First-principles data

r2SCAN+rVV10 run on H-terminated Si(110) (apart from the reaction site), band of the Si-H stretch of SiH bonded to two Cl and Ge (one mode per cell) at the reacting site after the step SiH2Cl2(g) → SiHCl2* + H* (at two bonded surface atoms (bare Ge and bare Ge)), supercell cross-section 1.3 nm² (remark: not checked against measurements; this method's intensities are noisy on Si and Ge, and weak ones by twofold or more; the product may have lower forms) finished: infrared intensity (per cell, field normal to the surface) = 0.1 km/mol
rev-vdW-DF2 run on amorphous SiO2 with 4.1 OH/nm², band of the bend of OH bonded to Si (mixed with the motion of the slab's own bonds; Si-O stretch of OH bonded to Si; the 3rd highest in wavenumber of 4 such; one mode per cell) at the reacting site before the step O-H* + Hf(NEtMe)4 → O-Hf(NEtMe)3* + HNEtMe, supercell cross-section 1.5 nm² (remark: not checked against measurements; one small patch, and a learned potential made the glass; less sure, as it couples to atoms that were held) finished: infrared intensity (per cell, field normal to the surface) = 62 km/mol
GGA-PBEsol run on hydroxylated m-HfO2(-111) with 2.3 terminal and 2.3 bridging OH groups per nm², band of the bend of OH bonded to two Hf (the higher in wavenumber of 2 such; one mode per cell) at the reacting site before the step O-H* + SiMe2(NMe2)2 → O-SiMe2(NMe2)* + HNMe2, supercell cross-section 1.3 nm² (remark: not checked against measurements; rough, from few k-points) finished: infrared intensity (per cell, summed over both in-plane directions) = 120 km/mol
r2SCAN+rVV10 run on β-Si3N4(0001) with NH2 and NH coverages of 6.0 and 6.0 nm⁻², band of the antisymmetric C-H stretch of CH3 bonded to N (the lower in wavenumber of 2 such; 2 modes per cell) at the reacting site after the step N-H* + Hf(NEtMe)4 → N-Hf(NEtMe)3* + HNEtMe, supercell cross-section 1.5 nm² (remark: not checked against measurements; the product may have lower forms) finished: infrared intensity (per cell, field normal to the surface) = 36 km/mol
GGA-PBEsol run on H-terminated Ge(110) (apart from the reaction site), band of the antisymmetric Si-Cl stretch of Cl bonded to Si (one mode per cell) at the reacting site after the step SiH2Cl2(g) → SiHCl2* + H* (at two bonded surface atoms (bare Ge and bare Ge)), supercell cross-section 1.4 nm² (remark: not checked against measurements; the product may have lower forms) finished: infrared intensity (per cell, field normal to the surface) = 0.0 km/mol
GGA-PBEsol run on AlN(10-10) with 1 ML NH2 atop surface Al and 1 ML H atop surface N (one per site), band of the bend of NH bonded to three Al (the lower in wavenumber of 2 such; 2 modes per cell) at the reacting site before the step N-H* + HfCl4 → N-HfCl3* + HCl, supercell cross-section 0.9 nm² (remark: not checked against measurements; rough, from few k-points) finished: infrared intensity (per cell, summed over both in-plane directions) = 650 km/mol
rev-vdW-DF2 run on hydroxylated α-Al2O3(0001) with a bridging OH density of 15.3 nm⁻², band of the O-H stretch of hydrogen-bonded OH bonded to two Al (one mode per cell) at the reacting site after the step O-HfCl3* + H2O → O-HfCl2(OH)* + HCl (earlier: HfCl4 binds at O-H and loses Cl as HCl), supercell cross-section 1.4 nm² (remark: not checked against measurements; the product may have lower forms) finished: infrared intensity (per cell, field normal to the surface) = 83 km/mol
r2SCAN+rVV10 run on clean Si0.25Ge0.75(001)-2×1, band of the rock of GeH3 bonded to Si (mixed with the motion of the slab's own bonds; 2 modes per cell) at the reacting site after the step GeH4(g) → GeH3* + H* (at the two atoms of one dimer (bare Si and bare Si)), supercell cross-section 2.5 nm² (remark: not checked against measurements; this method's intensities are noisy on Si and Ge, and weak ones by twofold or more; the product may have lower forms) finished: infrared intensity (per cell, field normal to the surface) = 0.7 km/mol